Task: estimate the DFT (r2SCAN) result for C in an interstitial site at the Si core of the sessile vacancy-type Frank partial in SiC (silicon carbide) in No. 186 (4H, 1/4[0001] Burgers vector, ⟨11-20⟩ line, (0001) fault, lowest core configuration found, one defect per 12.3 Å of dislocation line).
Answer: distance of the lowest-energy site from the dislocation core centre, charge state 0 1.5 Å and excess Voronoi volume of its most stable site in the clean dislocation core, for charge state 0 9.1 %